With r2SCAN, we obtain for MoB2P4 (P63mc) a mass density of 4.22 g/cm³ and a cohesive energy E_c of 4.99 eV atom⁻¹.